Calculated properties

DFT (r2SCAN) run on PtAg3Au4 (Immm) finished: nearest neighbours (Pt–Au) = 2.75 Å, nearest neighbours (Ag–Au) = 2.82 Å, nearest neighbours (Au–Au) = 2.83 Å, nearest neighbours (Pt–Ag) = 2.83 Å
r2SCAN+rVV10 run on ZnSnAs2 (R3m) finished: nearest neighbours (Zn–As) = 2.43 Å, nearest neighbours (Sn–As) = 2.56 Å
DFT (r2SCAN) run on Sr3MgRe2N6 (P-3m1) finished: nearest neighbours (Re–N) = 1.78 Å, nearest neighbours (Mg–N) = 2.21 Å, nearest neighbours (Sr–N) = 2.62 Å
DFT (r2SCAN) run on Sr2In12Ga (P4/nbm) finished: nearest neighbours (In–In) = 2.82 Å, nearest neighbours (In–Ga) = 2.89 Å, nearest neighbours (Sr–In) = 3.56 Å
DFT (r2SCAN) run on Fe2GeS4 (Pnma) finished: nearest neighbours (Ge–S) = 2.22 Å, nearest neighbours (Fe–S) = 2.40 Å
r2SCAN+U run on Cr2VO6 (P42/mnm) finished: nearest neighbours (V–O) = 1.86 Å, nearest neighbours (Cr–O) = 1.91 Å
r2SCAN+rVV10 run on Ca3GaBi3 (Pnma) finished: nearest neighbours (Ga–Bi) = 2.80 Å, nearest neighbours (Ca–Bi) = 3.19 Å
r2SCAN+rVV10 run on CsAlP2Se2S5 (C2) finished: nearest neighbours (P–S) = 2.02 Å, nearest neighbours (P–Se) = 2.17 Å, nearest neighbours (Al–S) = 2.39 Å, nearest neighbours (Cs–S) = 3.53 Å
DFT (r2SCAN) run on SrP2O6 (P-1) finished: nearest neighbours (P–O) = 1.47 Å, nearest neighbours (Sr–O) = 2.37 Å
DFT (r2SCAN) run on RbVO2(HPO4) (Pbca) finished: nearest neighbours (H–O) = 1.01 Å, nearest neighbours (P–O) = 1.50 Å, nearest neighbours (V–O) = 1.59 Å, nearest neighbours (Rb–O) = 2.93 Å
DFT (r2SCAN) run on marcasite-type CoSb2 finished: nearest neighbours (Co–Sb) = 2.55 Å
r2SCAN+rVV10 run on Rb3PaPu2Se6 (C2/m) finished: nearest neighbours (Pa–Se) = 2.90 Å, nearest neighbours (Pu–Se) = 2.98 Å, nearest neighbours (Rb–Se) = 3.41 Å
r2SCAN+U run on Li4CuNi3O8 (C2/m) finished: nearest neighbours (Cu–O) = 1.85 Å, nearest neighbours (Ni–O) = 1.88 Å, nearest neighbours (Li–O) = 1.99 Å
r2SCAN+U run on Rb6ZnFeO5 (Cm) finished: nearest neighbours (Fe–O) = 1.86 Å, nearest neighbours (Zn–O) = 1.87 Å, nearest neighbours (Rb–O) = 2.72 Å
DFT (r2SCAN) run on Ce2HfSe5 (Pnma) finished: nearest neighbours (Hf–Se) = 2.67 Å, nearest neighbours (Ce–Se) = 3.04 Å
DFT (r2SCAN) run on Hf6PtTe2 (P-62m) finished: nearest neighbours (Hf–Pt) = 2.67 Å, nearest neighbours (Hf–Te) = 2.94 Å
r2SCAN+rVV10 run on Rb3Na2US6 (C2/m) finished: nearest neighbours (U–S) = 2.56 Å, nearest neighbours (Na–S) = 2.89 Å, nearest neighbours (Rb–S) = 3.23 Å
DFT (r2SCAN) run on Y3ZnSn2 (Pnma) finished: nearest neighbours (Zn–Sn) = 2.70 Å, nearest neighbours (Y–Zn) = 2.91 Å, nearest neighbours (Y–Sn) = 3.09 Å
DFT (r2SCAN) run on Ba2Mg3In5 (P-4m2) finished: nearest neighbours (In–In) = 2.88 Å, nearest neighbours (Mg–In) = 2.95 Å, nearest neighbours (Ba–In) = 3.71 Å
r2SCAN+rVV10 run on SrGdAgTe2Se (Cmcm) finished: nearest neighbours (Ag–Se) = 2.67 Å, nearest neighbours (Ag–Te) = 2.77 Å, nearest neighbours (Gd–Se) = 2.96 Å, nearest neighbours (Sr–Se) = 3.15 Å
DFT (r2SCAN) run on Ag6InGa (P4/mmm) finished: nearest neighbours (Ag–Ag) = 2.85 Å, nearest neighbours (Ag–Ga) = 2.85 Å, nearest neighbours (Ag–In) = 2.95 Å
DFT (r2SCAN) run on YAg2Au4Al (R-3m) finished: nearest neighbours (Au–Al) = 2.57 Å, nearest neighbours (Ag–Au) = 2.78 Å, nearest neighbours (Y–Au) = 3.00 Å
DFT (r2SCAN) run on La2MgRh4Ge3 (P-4m2) finished: nearest neighbours (Rh–Ge) = 2.48 Å, nearest neighbours (Mg–Rh) = 2.59 Å, nearest neighbours (La–Rh) = 3.20 Å
r2SCAN+rVV10 run on K4TlCl5 (I4/m) finished: nearest neighbours (K–Cl) = 3.10 Å, nearest neighbours (Tl–Cl) = 3.13 Å